adsorbate-free Ta (110) facet, surface Ta atom (bonded to 10 Ta, and to N of the adsorbate; 0.2 Å above the adsorbate-free surface's top heavy atom; one of 2 alike) beside reacted N2O (split into N2 (on Ta) and O (on Ta)), coverage 0.81 per nm² by RPBE ΔSCF on r²SCAN+rVV10 geometries (remark: other products may be lower) => BE(Ta 4f7/2) relative to the Fermi edge with single-line experimental calibration 22.39 eV, Ta 4f7/2 BE shift from the substrate signal 0.83 eV
distorted cubic TaN(100) without adsorbates, surface Ta atom (bonded to 5 N, and to O of the adsorbate; 0.7 Å below the adsorbate-free surface's top heavy atom; one of 2 alike) beside intact adsorbed W(CO)6, coverage 0.65 per nm² by RPBE ΔSCF on r²SCAN+rVV10 geometries (remark: its lab check passed, but had no case like this; the thin slab distorts; the surface is metastable, as it has a lower form; a lower magnetic state wasn't used; the slab is probably too thin, so it may be 0.4 eV off; its calibration, in a metal, may not carry over) => BE(Ta 4f7/2) relative to the Fermi edge with single-line experimental calibration 23.94 eV